Formula	Case	Method	Remark	Result
aqueous-phase ligand substitution [Bi(CH3N5)(OH)(H2O)5]²⁺ + CH2N5⁻ → [Bi(CH3N5)2(OH)2(H2O)]⁺ + 3 H2O	ligand, in any protonation state: 5-aminotetrazolate	ωB97M-V/C-PCM//B3LYP-D4 with no outer waters	the same calculation in ωB97M-V/SMD missed its lab check	log K for binding at 25 °C 11.1
the aqueous equilibrium [Cu(H2O)6]²⁺ + C6H6NO6³⁻ ⇌ [Cu(C6H6NO6)(H2O)2]⁻ + 4 H2O	ligand, in any protonation state: nitrilotriacetate	LC-ωPBE-D3(BJ)/SMD//B3LYP-D4 with no outer waters	the same calculation in ωB97M-V/SMD missed its lab check; the method's mean absolute error on like measurements is 10.4 log units	log K for binding at 25 °C 38.3
binding of C2H6O7P2²⁻ to [Ce(H2O)8]³⁺ in water to give [Ce(C2H6O7P2)(H2O)6]⁺ and 2 H2O	ligand, in any protonation state: 1-hydroxyethane-1,1-diphosphonate	ωB97M-V/SMD//B3LYP-D4 with no outer waters	this method missed its lab check; the method's mean absolute error on like measurements is 9.3 log units	log K for binding at 25 °C 15.4; standard molar Gibbs energy of reaction at 25 °C -87.7 kJ mol⁻¹
the aqueous equilibrium [Ti(H2O)6]³⁺ + C2H4NO2⁻ ⇌ [Ti(C2H5NO2)(OH)(H2O)4]²⁺ + H2O	ligand, in any protonation state: glycinate	ωB97M-V/SMD//B3LYP-D4 with 12 explicit outer waters	this method missed its lab check; the method's mean absolute error on like measurements is 2.5 log units	log K for binding at 25 °C 9.5; standard molar Gibbs energy of reaction at 25 °C -54.1 kJ mol⁻¹
the aqueous equilibrium [Co(C2H3N3)(H2O)5]³⁺ + C2H3N3 ⇌ [Co(C2H3N3)2(H2O)4]³⁺ + H2O	ligand, in any protonation state: 1,2,4-triazole	PBE0-D3(BJ)/SMD//B3LYP-D4 with no outer waters	the same calculation in ωB97M-V/SMD missed its lab check; the method's mean absolute error on like measurements is 10.0 log units	log K for binding at 25 °C 8.8
the aqueous equilibrium [Pt(CH3N5)(OH)(H2O)2]⁺ + CH2N5⁻ ⇌ [Pt(CH2N5)2(H2O)2] + H2O	ligand, in any protonation state: 5-aminotetrazolate	ωB97M-V/SMD//B3LYP-D4 with 12 explicit outer waters plus a DLPNO-CCSD(T) correction found without them	the same calculation in ωB97M-V/SMD missed its lab check; the method's mean absolute error on like measurements is 2.3 log units	log K for binding at 25 °C 13.7
reaction [Cu(H2O)6]²⁺ + C4H5NO4²⁻ ⇌ [Cu(C4H5NO4)(H2O)2] + 4 H2O in aqueous solution	ligand, in any protonation state: L-aspartate	PBE0-D3(BJ)/SMD//B3LYP-D4 with 12 explicit outer waters	the same calculation in ωB97M-V/SMD missed its lab check; the method's mean absolute error on like measurements is 3.3 log units	log K for binding at 25 °C 18.4
aqueous-phase ligand substitution [Zn(H2O)6]²⁺ + C6H12NO4⁻ → [Zn(C6H12NO4)(H2O)2]⁺ + 4 H2O	ligand, in any protonation state: bicinate	PBE0-D3(BJ)/SMD//B3LYP-D4 with 12 explicit outer waters	the same calculation in ωB97M-V/SMD missed its lab check; the method's mean absolute error on like measurements is 3.3 log units	log K for binding at 25 °C 12.2